Simulation summary

When Co4Sn6Te3S3 (R-3) is calculated with r2SCAN meta-GGA, the computed band-gap energy is 0.71 eV.